Computed values

Calculations on the Mg8Ag2In(010) surface (Imm2) (thickness t = 21.3 Å) with r2SCAN+D3(BJ) (remark: doubtful) yield a work function of 3.8 eV.
With rMS-RPBEl, we obtain for a (100)-oriented slab of CoSe2 (cobalt diselenide) (thickness ≈ 9 Å) a work function of 5.0 eV.
Calculations on neutral antisite Mo on the Se sublattice (site 9 of 10) in Ta3MoVSe10 (R3m) (vs. pure elements, 45 atoms/cell) with LDA (remark: doubtful: it includes the strain energy of another functional's geometry) yield a formation energy of 4.1 eV.
Calculations on the Ta2TiSiC4(11-20) surface (P3m1) (thickness t = 8.2 Å) with r2SCAN yield a mean distance to the nearest neighbour of 1.947 Å, a distance between the film's outermost nuclei of 6.825 Å and a shortest distance between two atoms of 1.793 Å.